Simulation summary

crystal	case	method	remark	average bond length for the stretching mode [Å]	Cartesian spring constant between the bonded atoms along the internuclear axis [eV/Å²]	contribution of the assigned motion to the band [%]
α-cristobalite SiO2(101) with 4.9 single silanols per nm²	band of the antisymmetric Si-O stretch of O bonded to Mg and two Si (mixed with the bend of OH bonded to Si; 2 modes per cell) at the reacting site before the step Mg-O-H* + HfCl4 → Mg-O-HfCl3* + HCl (earlier: MgCp2 binds at O-H and loses Cp as CpH, then H2O replaces the grafted group's Cp with OH, releasing CpH), 1.6 nm² cell	r2SCAN+rVV10	other bonds also changed, which the equation doesn't show	1.658	19.6	36